Compound	Symmetry	Method	Result
Ba2BiUSe6	#14	r²SCAN+rVV10	electrons per atom (filled shells, U 5f) 2.9; band centre from the valence band top (filled shells, U 5f) -0.83 eV; electrons per atom (filled shells, Se 4p) 4.7; band centre from the valence band top (filled shells, Se 4p) -1.75 eV
TiPt8Cu2	#12	r2SCAN	resistivity times mean free path along worst axis 20.6 ×10⁻¹⁶ Ω m²
1T-vanadium diselenide	-	r²SCAN+rVV10	mean Bader charge (V) 1.40 e; mean Bader charge (Se) -0.70 e
Ca2Rh5AgB2	#127	r2SCAN	interband ε2 (0.5 eV) 37; interband ε2 (0.75 eV) 29; interband ε2 (1 eV) 28; interband ε2 (1.25 eV) 25; interband ε2 (1.5 eV) 25; interband ε2 (2 eV) 21
thulium nickelate perovskite	#14	r²SCAN+U	bulk modulus 203 GPa
MgCrIr2	#123	r2SCAN	plasma frequency 3.63 eV; rms Fermi velocity 5.39 ×10⁵ m/s; resistivity times mean free path 21.6 ×10⁻¹⁶ Ω m²; lowest plasma frequency 1.42 eV; highest plasma frequency 4.33 eV; resistivity times mean free path along best axis 15.2 ×10⁻¹⁶ Ω m²
ordered Sr0.5Ca0.5Zn5	#47	r2SCAN	mean Bader charge (Sr) 1.31 e; mean Bader charge (Ca) 1.37 e; mean Bader charge (Zn) -0.27 e
RbAgZrSeS2	#11	HSE06	calculated least direct gap 1.18 eV; calculated band gap with spin-orbit coupling 1.08 eV